Formula; Symmetry; Method; Formation enthalpy [eV per atom]
Ta₂NbC₃; I4/mmm; PBEsol; -0.67